DFT results

- β-Si<sub>3</sub>N<sub>4</sub>(0001) surface with 6.0 OH and 6.0 NH groups per nm², C atom (in C16H40N4Ta, which has no bond to the surface; bonded to N and 3 C) of reacted Ta(NtBu)(NEt2)3 (turned into C16H40N4Ta (with H from the slab, with no bond to the surface)), surface concentration Γ = 0.67 nm⁻²: r2SCAN ΔSCF on r2SCAN+rVV10 geometries (remark: its lab check passed, but had no case like this; the surface is metastable, as it has a lower form; other products may be lower) C 1s binding energy (referenced to the vacuum level of the adsorbate-free surface, calibrated to one measured line) 291.96 eV
- AlN(10-10) surface with every topmost Al capped by one NH<sub>2</sub> and every topmost N by one H, C atom (bonded to 3 H and Ga; C-Ga 2.00 Å; one of 2 alike) of intact adsorbed GaMe3, surface concentration Γ = 1.08 nm⁻²: r2SCAN ΔSCF on r2SCAN+rVV10 geometries (remark: its lab check passed, but had no case like this) C 1s binding energy (referenced to the vacuum level of the adsorbate-free surface, calibrated to one measured line) 287.46 eV
- pristine GaAs (110) facet, C atom (bonded to 2 F and C, and to Ga of the surface) of intact adsorbed hexafluorobutadiene, surface concentration Γ = 0.74 nm⁻²: r2SCAN ΔSCF on r2SCAN+rVV10 geometries (remark: its lab check passed, but had no case like this) C 1s binding energy (referenced to the vacuum level of the adsorbate-free surface, calibrated to one measured line) 293.06 eV
- clean Cu(111), C atom (in C10H14CuO4; bonded to O and 2 C; one of 4 alike) of the adsorbed product of the step Cu(acac)2 → Cu(acac)* + acac*, surface concentration Γ = 1.14 nm⁻²: PBEsol ΔSCF on r2SCAN+rVV10 geometries (remark: its lab check passed, but had no case like this; the product may have lower forms) C 1s core-level binding energy (CLBE, Fermi-level reference, aligned to one measured peak) 285.86 eV
- (OH + H)/Si<sub>0.5</sub>Ge<sub>0.5</sub>(100) (Si–OH and Ge–H on each dimer, alternate sides of the row), C atom (in C2H5Zn; bonded to 2 H, C and Zn) of the adsorbed product of the step O-H* + ZnEt2 → O-ZnEt* + C2H6, surface concentration Γ = 0.82 nm⁻²: r2SCAN ΔSCF on r2SCAN+rVV10 geometries (remark: its lab check passed, but had no case like this; one random arrangement of the alloy; the product may have lower forms) C 1s binding energy (referenced to the vacuum level of the adsorbate-free surface, calibrated to one measured line) 288.93 eV
- amorphous HfO<sub>2</sub> with 6.7 OH groups/nm², C atom (in a molecule with no bond to the surface; bonded to H and 2 C; one of 2 alike) of intact adsorbed thiophene, surface concentration Γ = 0.84 nm⁻²: r2SCAN ΔSCF on r2SCAN+rVV10 geometries (remark: its lab check passed, but had no case like this; one small patch, and a learned potential made the glass) C 1s binding energy (referenced to the vacuum level of the adsorbate-free surface, calibrated to one measured line) 289.45 eV
- clean Pt(111), C atom (in CH3; bonded to 3 H, and to Pt of the surface; one of 3 alike) of the adsorbed product of the step AlMe2* → AlMe* + Me* (earlier: AlMe3 monomer dissociates at its bond to Me), surface concentration Γ = 0.94 nm⁻²: r2SCAN ΔSCF on r2SCAN+rVV10 geometries (remark: its lab check passed, but had no case like this; one Me had left the Al atom beforehand, which the equation doesn't show; the program warned about the relaxation's electronic state; the product may have lower forms) C 1s core-level binding energy (CLBE, Fermi-level reference, aligned to one measured peak) 282.87 eV
- hydroxylated monoclinic ZrO2(-111), with 4.5 bridging OH per nm², C atom (bonded to H, 2 C and Ru; one of 4 alike) of intact adsorbed tricarbonyl(1,3-cyclohexadiene)ruthenium, coverage 0.75 per nm²: PBEsol ΔSCF on r2SCAN+rVV10 geometries (remark: its lab check passed, but had no case like this) C 1s binding energy (referenced to the vacuum level of the adsorbate-free surface, calibrated to one measured line) 289.80 eV